According to r²SCAN, La3Cu3Sb4 in I-43d (+1.5% biaxial strain in the (110) plane, other dimensions held) has an average nearest-neighbor distance of 2.837 Å, a shortest Cu nearest-neighbour distance of 2.737 Å and a longest Cu–X distance (X = first-shell neighbor) of 3.066 Å.